Calculated properties

Q: What does r²SCAN give for Rb3La2YO6 (space group C2/m)?
A: The average electron effective mass is 0.68 mₑ.

Q: What does r²SCAN give for EuBaCl2F2 (space group P4mm, tetragonal)?
A: The average electron effective mass is 0.59 mₑ.

Q: What does r²SCAN give for CdLi4Ge2S7 (space group Cc, monoclinic)?
A: The average electron effective mass is 0.75 mₑ.

Task: estimate the r2SCAN+U result for Y2MgMnO6 (space group P21/c).
Answer: average electron effective mass 3.30 mₑ

Q: What does r²SCAN give for Eu2C3O9 (space group C2, monoclinic)?
A: The average electron effective mass is 37.00 mₑ.

Task: estimate the r2SCAN+rVV10 result for C15H17AgN2O2S (space group P-1, triclinic).
Answer: average electron effective mass 9.70 mₑ

Task: estimate the r²SCAN result for ScSrCsF6 (space group Imma, orthorhombic).
Answer: average electron effective mass 3.30 mₑ

Task: estimate the r2SCAN+rVV10 result for C10H8N2O (space group P-1, triclinic).
Answer: average electron effective mass 14.00 mₑ

Task: estimate the r²SCAN result for Zn2K2O3 (space group C2/m, monoclinic).
Answer: average electron effective mass 0.36 mₑ

Q: What does r2SCAN+U+rVV10 give for Mn2Br3F (space group C2/m, monoclinic)?
A: The average electron effective mass is 2.20 mₑ.

Task: estimate the r2SCAN+rVV10 result for C11H11CdNO5 (space group P-1, triclinic).
Answer: average electron effective mass 29.00 mₑ

Task: estimate the r2SCAN+rVV10 result for Al2CaBa2As4 (space group C2/m, monoclinic).
Answer: average electron effective mass 0.32 mₑ